Calculated properties

r2SCAN+rVV10//rev-vdW-DF2 run on Mo(PF3)6(g) + (8/3) SiH3Cl(g) ⟶ MoSi2(s) + (2/3) SiCl4(g) + 6 PF3(g) + 4 H2(g) (remark: this method missed its lab check, putting depositions too far uphill) finished: ΔE_rxn (electronic) = 2.42 eV, ΔG_rxn (200 °C, each gas at 1 bar) = -2.87 eV, ΔG_rxn (300 °C, each gas at 1 bar) = -3.86 eV, ΔG_rxn (400 °C, each gas at 1 bar) = -4.83 eV
RPBE//rev-vdW-DF2 run on Zr(N(CH3)2) adsorbed on Al-terminated D023-ZrAl3(110) (remark: the same calculation in rev-vdW-DF2 missed its lab check) finished: formation energy referenced to solid Zr and gas-phase CH4, NH3 and H2 = 1.37 eV
PW6B95-D3(BJ)//ωB97X-D3(BJ) run on gas-phase reaction RuF5 + CH3OH → Ru(CH3O)F4 + HF (remark: the same calculation in ωB97M-V missed its lab check on transition metals' reaction enthalpies) finished: reaction enthalpy ΔH_r (298 K) = -75.5 kJ/mol
HSE06 ΔSCF on r2SCAN geometries run on In-Ga-O in the amorphous phase (In:Ga at. ratio 1:2), O atom (neighbours Ga at 1.80 Å (which has 4 O), In at 2.07 Å (4 O), Ga at 2.21 Å (4 O); 2.54 Å from the defect) at an O vacancy holding two H (charge 0; as two H on metals; the missing O was bonded to 2 In and 1 Ga; nearest metals Ga at 1.9 Å, Ga at 2.7 Å, In at 2.9 Å, Ga at 3.2 Å and In at 3.3 Å) (remark: not checked against measurements; a learned potential made the glass) finished: core-electron binding energy shift ΔCEBE of O 1s from the O mean in the defect-free film = -0.99 eV